Li2NbO6Ta (space group R3, No. 146); DFT-LDA; excess enthalpy over a mechanical mixture of R3c LiNbO3 and R3c LiTaO3 2.292 meV atom⁻¹